1. ordered Zr₀.₅Ti₀.₅C(010) surface [Pmmn, No. 59], thickness t = 9.0 Å: PBEsol WF 4.2 eV
2. β-plumbous fluoride: PBEsol lattice constant a 5.891 angstrom [lab value: a = 5.93 Å (β, fluorite, 298 K)]
3. TiIrSi₂(010) surface [P2₁/m, No. 11], thickness t = 6.0 Å: PBEsol WF 4.7 eV
4. ordered AlAs₀.₅Sb₀.₅ [R3m, No. 160], neutral V_{As}, pure-element reservoirs, 28-atom supercell: PBE+D3 (remark: doubtful: it includes the strain energy of another functional's geometry) defect formation enthalpy ΔHf 4.0 eV
5. wurtzite tin monocarbide(101̄0) surface, 6.1 Å layer with hydrogen surface passivation: MACE-MPA-0 (machine-learned potential) surface energy γ relative to the bulk crystal and gas-phase H₂ -0.542 J m-2
6. InB₅N₆ [P31m, No. 157]: PBEsol mean atomic volume 7 Å³/atom
7. MnFePdSi, (110) film, about 8 Å thick, with Cu for the outermost Fe: PBEsol mean density of states in a window of roughly ±0.2 eV centred on EF 0.498 states/eV per atom, DOS spin polarization near EF -1.38 %, largest local magnetic moment (spin contribution) 3.795 μB
8. ordered W₀.₅Mo₀.₅S₁.₅Se₀.₅ [P3m1, No. 156]: MS2 calculated max. energy gap near EF 0.679 eV, calculated HOMO-LUMO energy gap ΔEHL 0.679 eV
9. Ga2PSb [P3m1], (11-20) surface, 6.2 Å film: PBEsol ionization potential (IP) 5.1 eV
10. alpha-MoB2 [P6/mmm], (11-20) surface, 7.6 Å film: r2SCAN+rVV10 calculated band gap 0.0 eV [lab value: bulk MoB2 (hexagonal, P6/mmm): band gap 0 eV (metallic, no gap)]
11. In2SeS [P-3m1]: MACE-MPA-0+D3(BJ) (machine-learned potential) elastic constant C44 9.60 GPa, Poisson's ratio νH in the Hill approximation 0.286
12. nickel monoaluminide(001) surface [P2₁3, No. 198], thickness t = 4.6 Å: PW91 mean density of states in a window of roughly ±0.2 eV centred on EF 0.572 states/eV per atom
13. ordered In₀.₅Ga₀.₅S [P6̄m2, No. 187], neutral V_{In}, 32-atom simulation cell: PBE+D3(BJ) (remark: doubtful: the moment doesn't fit the electron count, so bands are partly filled on this k-mesh) total spin magnetic moment of the cell 0.555 μB, largest local magnetic moment (spin contribution) 0.027 μB
14. zinc blende Sn₀.₅Si₀.₅: MACE-MPA-0 (machine-learned potential) Debye temperature ΘD from the average sound velocity 268.3 K
15. NiCuAl2 [Cm]: PBE calculated band gap 0.0 eV
16. Ti8C5 [R-3m], neutral C vacancy (site 1 of 3), 26-atom cell: r2SCAN mean density of states in a window of roughly ±0.4 eV centred on EF 0.560 states/eV per atom